r²SCAN run on cobalt boride Co2B (space group I4/mcm), (112) slab finished: surface formation energy = 2.77 J/m2